Calculated properties

Calculations on La15Cu16AlO48 [R3, No. 146] with r2SCAN+U yield an incompressibility of 172 GPa.
With r²SCAN, we obtain for Bi2In3O8 [Pm, No. 6] an incompressibility of 101 GPa.